First-principles data

With r²SCANh, we obtain for orthorhombic CsLu₇Se₁₁ [Cmce] (on the r2SCAN+rVV10 structure) a calculated smallest direct band-gap energy Eg,dir of 2.46 eV.

Calculations on orthorhombic AgIO₃ [Pca2₁] with r²SCANh yield a calculated smallest direct band-gap energy Eg,dir of 3.70 eV. When it is measured, the band gap is 3.4 eV (approximate value).

Calculations on monoclinic Zn₂MoO₄(TeO₃) [P2₁] with HSEsol yield a calculated smallest direct band-gap energy Eg,dir of 4.82 eV.

Calculations on cubic KF [Fm-3m] with HSE06 yield a calculated smallest direct band-gap energy Eg,dir of 8.10 eV. In experiments on it, the band gap is 10.8 eV (rock salt, mostly low-temperature values).

With B3LYP, we obtain for SrHI3O9 [P21/c] (on the r2SCAN structure) a calculated smallest direct band-gap energy Eg,dir of 4.95 eV.

With PBE+D3, we obtain for tetragonal LaCuOS [P4/nmm] a calculated smallest direct band-gap energy Eg,dir of 1.62 eV. When LaCuOS (P4/nmm) is measured, the band gap is 3.1 eV (298 K).

With r²SCAN0, we obtain for α-FeP₄ (on the r2SCAN structure) a calculated smallest direct band-gap energy Eg,dir of 2.96 eV. In experiments on it, the band gap is 0.32 eV (monoclinic, 300 K, thermal gap, twice the resistivity activation energy, resistivity vs temperature).

With RPBE, we obtain for francisite (BiCu₃O₂(SeO₃)₂Cl) a calculated smallest direct band-gap energy Eg,dir of 0.58 eV.